At the PBE level, NdMn₆Si₃Ge₃ (P3m1, #156) shows a formation energy of -0.32 eV/atom.
According to r2SCAN+rVV10, TiSnSe₄ (P-3m1, #164) has a formation energy of -0.85 eV/atom.
At the PET-MAD-S 1.6 (machine-learned potential) level, Ba₂SnAs₂ (Cmc2₁, #36) shows a formation energy of -1.09 eV/atom.
At the PBE level, Li₄Ti₂SiGeO₁₀ (P-4m2, #115) (remark: doubtful: it includes the strain energy of another functional's geometry) shows a formation energy of -2.50 eV/atom.
At the MACE-MPA-0 (machine-learned potential) level, K₄AgAuBi₂ (C2/m, #12) shows a formation energy of -0.39 eV/atom.
At the rev-vdW-DF2 level, TiPtSe3Te (Cm) (remark: doubtful: it includes the strain energy of another functional's geometry) shows a formation energy of -0.64 eV/atom.
At the SevenNet-l3i5 (machine-learned potential) level, MgCdZnO₃ (P3m1, #156) shows a formation energy of -1.64 eV/atom.
At the PBEsol level, Ti₂TaMo₃ (Cmmm, #65) shows a formation energy of -0.09 eV/atom.